Simulation summary

crystal & space group & case & method & result \\
\hline
RbPSe3 & P3_121, No. 152 & - & AMSET without the carriers' screening of phonons (r2SCAN's bands fitted to HSE06's, with spin-orbit coupling) & μh (AMSET, 900 K) 1 cm² V⁻¹ s⁻¹; AMSET power factor S²σ at optimal hole doping at 900 K 2.3 μW/(cm K²); AMSET thermopower at 900 K for 10¹⁹ cm⁻³ hole doping 547 μV K⁻¹; p-type zT_max at 900 K for an assumed κ_lat 0.19; μh (AMSET, 900 K, second-best axis) 1 cm² V⁻¹ s⁻¹; polar optical phonon scattering rate of holes in the pure crystal at 900 K 693.6 per ps \\
MgHgSeS & P3m1, No. 156 & temperature: 900, carriers: holes, doping: 19 & AMSET, without screening, in r2SCAN with spin-orbit coupling & μh (AMSET, 900 K) 2 cm² V⁻¹ s⁻¹; AMSET thermopower at 900 K for 10¹⁹ cm⁻³ hole doping 543 μV K⁻¹; AMSET power factor S²σ at optimal hole doping at 900 K 8.7 μW/(cm K²) \\